Computed values

[HSE06] 3C-SiC (space group F-43m), interstitial F, charge +1 (remark: from a small supercell, whose images affect the defect strongly): shortest F–C interatomic distance = 1.48 Å, shortest F–Si interatomic distance = 1.64 Å, distance between F and its 2nd closest neighboring C atom = 2.29 Å, F–Si distance (2nd to 3rd nearest Si atoms) = 2.37 Å
[PBEsol] diamond (C), F substitutional, charge-neutral, 1 unpaired spin (remark: its small supercell probably lowers the symmetry; from a small supercell, whose images affect the defect strongly): distance between F and its 4th closest C neighbour = 2.01 Å, bond-stretching force constant k between F and its 4th closest C atom = 7.4 eV/Å²